Calculated properties

crystal	symmetry	system	theory	remark	result
bare Co(0001)	-	O atom (in C5O5W; bonded to C, and to Co of the surface; O-C 1.21 Å, O-surface Co 2.15 Å) of reacted W(CO)6 (split into C5O5W (on Co) and CO (on Co)), coverage 1.19 per nm²	RPBE ΔSCF on r2SCAN+rVV10 geometries	its lab check passed, but had no case like this; other products may be lower	oxygen 1s electron binding energy below the Fermi level after calibration against a single experimental peak 531.36 eV
Al	Fm-3m	Ru on Al's site	DFT (PBEsol)	this method missed its lab check	diagonal component of the isotropic elastic dipole tensor, P_11 = P_22 = P_33 (positive for lattice expansion) -5.2 eV
hydroxylated (-111) surface of monoclinic HfO2 with 2.3 terminal OH/nm² and 2.3 bridging OH/nm²	-	band of the O-H stretch of hydrogen-bonded OH bonded to two Hf (one mode per cell) at the reacting site before the step OH* + CF3COOH → O2CCF3* + H2O, cell area 1.3 nm²	r2SCAN+rVV10	-	average length of the bonds undergoing the stretching vibration 0.997 Å; Cartesian spring constant between the bonded atoms along the internuclear axis 34.0 eV/Å²; hydrogen-bonding distance r(H···O) 1.73 Å
isolated system of one neutral oxygen atom and one neutral technetium atom	-	putative electronic ground state	scalar-relativistic r2SCAN	-	energy gap between the two lowest electronic configurations found at 1.4 Å 0.07 eV; energy gap between the two lowest electronic configurations found at 1.5 Å 0.01 eV
a-InGaZnO4 (low density, 4.75 g/cc)	-	O atom (bonded to 1 In and 2 Zn; 3.03 Å from the defect) at interstitial H (charge -1; as a hydroxyl; nearest metals Ga at 2.3 Å, Zn at 2.5 Å, Ga at 2.7 Å, Ga at 2.8 Å and Zn at 3.0 Å)	DFT (r2SCAN)	not checked against measurements; a learned potential made the glass; it may ionize in a larger cell; metals trap two of the electrons, and in HSE06 such forms are almost never as stable as charge +1; includes a lasting rearrangement of the glass; without the cell's charged background, about 0.2 eV higher per unit of positive charge; with the core hole its sign may differ	O 1s XPS binding energy shift (initial-state approximation) referenced to the mean of all O sites in the defect-free film -0.74 eV; O 1s binding energy shift without final-state effects, relative to the same atom in the absence of the defect -0.14 eV
pristine Ir(111) surface	-	reaction F* + SiF3* → SiF4 (ligand's removal by a reducing agent's fragment; following SiF4 → SiF3* + F*; the grafted Si is bonded to one Ir of the surface), 1.02 nm² surface cell	transition-state theory on r2SCAN+rVV10	not checked against measurements	common logarithm of the reaction rate constant over the barrier (s⁻¹) at T = 100 °C 7.1; common logarithm of the reaction rate constant over the barrier (s⁻¹) at T = 200 °C 8.2; common logarithm of the reaction rate constant over the barrier (s⁻¹) at T = 300 °C 9.0; common logarithm of the reaction rate constant over the barrier (s⁻¹) at T = 400 °C 9.5
amorphous In-Ga-Zn oxide (In:Ga:Zn = 1:2:1)	-	O atom (bonded to 1 In and 3 Zn at 1.94 to 2.37 Å), defect-free, quenched sample 2	HSE06 on r2SCAN geometries	such values missed their lab check; a learned potential made the glass	¹⁷O quadrupolar coupling constant C_Q -3.07 MHz
the reaction Al(CH3CH(CH2)CH3)Cl* → AlCl* + CH3CH(CH2)CH3* on Al/Sc-terminated Al3Sc(111)	-	-	rev-vdW-DF2	this method puts whole depositions too far uphill	reaction energy at infinite separation of the adsorbed species 0.42 eV
IrAl	Pm-3m	one S atom captured by the Al monovacancy, S adjacent to 6 Ir and 2 Al	DFT (r2SCAN)	the real crystal is probably full of vacancies, unlike this ideal one; rough, from a coarse k-mesh	V_rel 6.0 Å³
a free-standing (100) film of 8 cation layers cut from rock salt (Fm-3m) MgO	-	bare	r2SCAN+rVV10	not checked against measurements	average cation Bader charge in cation layer 1 from the surface (averaged over both surfaces) 1.68 e; average cation Bader charge in cation layer 2 from the surface (averaged over both surfaces) 1.67 e; average cation Bader charge in cation layer 3 from the surface (averaged over both surfaces) 1.67 e; average cation Bader charge in cation layer 4 from the surface (averaged over both surfaces) 1.67 e
zinc-blende BN	-	interstitial H atom, lowest-energy configuration for each charge state	hybrid DFT (HSE06)	not checked against measurements	lowest diagonal component of the elastic dipole tensor in its principal axes, for charge state +1 and a Fermi level at the valence band edge (positive if it swells the crystal) 3.4 eV; P_2 (principal elastic dipole components ordered P_1 ≤ P_2 ≤ P_3, positive = expansive), q = +1, E_F = E_VBM 5.6 eV; most positive principal value of the elastic dipole tensor for charge state +1, Fermi level pinned at the VBM (positive for an expansive defect) 21.2 eV
Ta(HI)(NH)I adsorbate on an ε-TaN(10-11) slab with N termination	-	-	rev-vdW-DF2	-	Bader charge on the adsorbate (net) -0.52 e; ΔΦ_ads at an area of 1.12 nm² per adsorbate -0.38 eV; highest harmonic wavenumber of the adsorbate 3313 cm-1
methyl-functionalized amorphous SiO2 (model of SiOCH) with 2.8 Si-CH3/nm² and 1.4 OH/nm²	-	bis(ethylcyclopentadienyl)ruthenium adsorbed on a full inhibitor layer of HCOOH (bound by HCOOH + OH* → CHO2* + H2O; 1.4 per nm²), 1.45 nm² supercell	transition-state theory on HSE06-D3(BJ)//r2SCAN+rVV10	not checked against measurements; one patch of a glass that a learned potential made; the slab may have a lower form; with estimated vibrations	Arrhenius activation energy for molecular desorption (250 °C) 0.67 eV; log10 of the first-order rate constant for molecular desorption in s⁻¹ at 150 °C 10.3; log10 of the first-order rate constant for molecular desorption in s⁻¹ at 250 °C 11.8; log10 of the first-order rate constant for molecular desorption in s⁻¹ at 350 °C 12.8
amorphous In-Ga-Zn oxide (In:Ga:Zn = 1:3:2)	-	Ga atom (neighbours O at 1.78, 1.80 and 1.86 Å; nearest metal Ga at 2.97 Å; 1.76 Å from the defect) at an O vacancy (charge +1; the missing O was bonded to 1 In and 3 Ga; nearest metals Ga at 1.6 Å, Ga at 1.8 Å, Ga at 2.3 Å, In at 2.4 Å and Ga at 3.2 Å)	HSE06 on r2SCAN geometries	not checked against measurements; a learned potential made the glass; this method's Ga and In couplings were 30 to 70% too small in two measured radicals; the isotropic part lacks core polarization; this form is never the stable one in HSE06	A_iso(⁶⁹Ga) 594 MHz; smallest-magnitude principal value of the ⁶⁹Ga hyperfine tensor 542 MHz; ⁶⁹Ga hyperfine tensor eigenvalue of second-largest magnitude 544 MHz; gallium-69 principal hyperfine parameter A of largest magnitude 695 MHz
β-Ga2O3:Ti (C2/m) with [Ti] = 3.2×10²¹ cm⁻³ (8.33% of the Ga sites)	-	neutral dopant in a periodic supercell, site coordinated by 6 O, undoped r2SCAN lattice parameters, without SOC	TASK on r2SCAN geometries	not checked against measurements	proportion of the CBM wavefunction residing on Ti 2.6 %; difference in conduction band edge energy between spin channels (minority minus majority) 0.023 eV
HfF4(100) with a single HfF4 unit added	-	reaction Hf* + 4 F* + 2 NH3(g) → HfF4(NH3)2(g) at the added Hf atom (originally bonded to 6 F), 1.52 nm² surface cell	RPBE//r2SCAN+rVV10	not checked against measurements	total reaction energy per atom removed -1.36 eV